PBEsol predicts that Co_Fe in loellingite iron diarsenide (1 out of 8) has a computed gap between filled and empty levels of 0.000 eV.

PBEsol predicts that the (100) surface plane of Ni2GaSb (space group Pmn21, No. 31) (t_film = 5.4 Å) has a work function of 4.73 eV.